compound	symmetry	case	functional	remark	result
monoclinic As4Ni2Pd2Ti2Zr	No. 6	-	HSE06 + SOC	-	undoped electrical conductivity over relaxation time along the third principal axis at 300 K 8.2 ×10¹⁸ per Ω m s; undoped electrical conductivity over relaxation time along the third principal axis at 600 K 9.4 ×10¹⁸ per Ω m s; undoped electrical conductivity over relaxation time along the third principal axis at 900 K 11 ×10¹⁸ per Ω m s
SrS2O7	P-1	holes	r2SCAN + SOC	The holes are so heavy that they may hop rather than move in bands, which the calculation assumes	300 K Seebeck coefficient when doped to 1e+18 carriers per cubic centimeter 789 μV K⁻¹; 300 K Seebeck coefficient when doped to 1e+19 carriers per cubic centimeter 590 μV K⁻¹; 300 K Seebeck coefficient when doped to 1e+20 carriers per cubic centimeter 392 μV K⁻¹; 300 K Seebeck coefficient when doped to 1e+21 carriers per cubic centimeter 192 μV K⁻¹